Computed values

LDA predicts that the (1 0 0) surface of Nb1 O4 Ti1 (space group I-4m2, No. 119) (d_slab = 5.9 Å) has a magnetic moment of 0.05 μ_B/atom. PBEsol predicts that the (10-10) surface of Al1 Co1 (space group R-3m, No. 166) (d_slab = 5.4 Å) has a magnetic moment of 0.39 μ_B/atom. PBEsol gives a thin (110)-oriented layer of Co2 Mn1 Si1 (ca. 8 Å thick, outermost cobalt exchanged for rhodium) a magnetic moment of 1.05 μ_B/atom. PBEsol predicts that Nb1 O4 V1 (space group Cmmm, No. 65) has a magnetic moment of 0.30 μ_B/atom. PBE gives the (1 1 0) surface of Fe2 Pd1 Pt1 (space group Pmmm, No. 47) (d_slab = 6.5 Å) a magnetic moment of 1.72 μ_B/atom. LDA gives an atomically thin sheet of monoclinic CrCl3 (1L) a magnetic moment of 0.75 μ_B/atom. RPBE gives the (1 1 0) surface of Pt1 Si1 V1 (space group F-43m, No. 216) (d_slab = 8.2 Å) a magnetic moment of 0.33 μ_B/atom. LDA predicts that the (11-20) surface of Ag1 Cr1 Te2 (space group R3m, No. 160) (d_slab = 4.1 Å) has a magnetic moment of 0.75 μ_B/atom. PBEsol gives a thin (110)-oriented layer of Al1 Fe1 (ca. 8 Å thick, outermost aluminum exchanged for rhodium) a magnetic moment of 1.42 μ_B/atom. revPBE gives the (111) surface of Pr (space group Fm-3m) (5.2 Å film) a magnetic moment of 2.63 μ_B/atom. LDA gives the (1 0 0) surface of Mn1 Si2 V1 (space group P21, No. 4) (d_slab = 4.6 Å) a magnetic moment of 0.00 μ_B/atom. LDA gives the (1 0 0) surface of Li1 Ni1 O2 (space group C2/m, No. 12) (d_slab = 7.1 Å) a magnetic moment of 0.21 μ_B/atom. WC gives the (10-10) surface of NiAs-type CrSb (d_slab = 3.4 Å) a magnetic moment of 1.58 μ_B/atom. PBEsol predicts that a thin (110)-oriented layer of Au1 Ti1 (ca. 7 Å thick, outermost gold exchanged for copper) has a magnetic moment of 0.44 μ_B/atom. PBEsol gives a sheet of CdCl2-type NiI2 (space group R-3m) (1 layer) (remark: not the ground state) a magnetic moment of 0.67 μ_B/atom. PBE gives Co3 Fe3 P4 (space group Pmm2, No. 25) a magnetic moment of 0.43 μ_B/atom. PBEsol predicts that the (1 1 0) surface of Co1 Cu3 (space group P4/mmm, No. 123) (d_slab = 3.5 Å) has a magnetic moment of 0.46 μ_B/atom. PBEsol gives a thin (100)-oriented layer of Co1 Pd1 (~8 Å thick ({110} of the parent cubic lattice), outermost Pd replaced by Ni) a magnetic moment of 1.18 μ_B/atom. PBE+D3(BJ) predicts that I1 Nd1 O1 (space group P4/nmm, No. 129) has a magnetic moment of 1.00 μ_B/atom. LDA predicts that the (0001) surface of dhcp Co (space group P63/mmc, No. 194) (d_slab = 4.0 Å) has a magnetic moment of 1.64 μ_B/atom. PBE predicts that the (110) surface of CoPdNi (space group I4mm) (5.5 Å film) has a magnetic moment of 0.99 μ_B/atom. HSE06 gives the (0 1 0) surface of Co1 Li2 O4 Ti1 (space group C2/m, No. 12) (d_slab = 5.9 Å) a magnetic moment of 0.38 μ_B/atom. optB86b-vdW gives an atomically thin sheet of Ni1 P1 S1 Se2 (remark: not the ground state) a magnetic moment of 0.33 μ_B/atom. LDA gives Co3 Cu2 (space group Immm, No. 71) a magnetic moment of 0.87 μ_B/atom. PBEsol predicts that the (100) surface of Fe2AlB2 (space group Cmmm) (5.8 Å film) has a magnetic moment of 0.48 μ_B/atom. PBEsol gives B4 Fe2 Ni1 Os1 (space group Pm, No. 6) a magnetic moment of 0.28 μ_B/atom. PBE predicts that Gd2O2Se (space group P-3m1) has a magnetic moment of 2.80 μ_B/atom. LDA gives Mn1 Te2 Zn1 (space group Pnnm, No. 58) a magnetic moment of 0.70 μ_B/atom. r²SCAN+rVV10 predicts that the (0 0 1) surface of α-Sr2VO4 (d_slab = 6.3 Å) has a magnetic moment of 0.14 μ_B/atom. r2SCAN gives a thin (111)-oriented layer of Fe3 Pt1 (roughly 9 angstroms thick) a magnetic moment of 2.36 μ_B/atom. PBEsol predicts that Cr1 N8 Ta4 W3 (space group P3m1, No. 156) has a magnetic moment of 0.15 μ_B/atom. LDA predicts that Br2 Cl2 Mn1 Ni1 (space group C2/m, No. 12) has a magnetic moment of 1.17 μ_B/atom.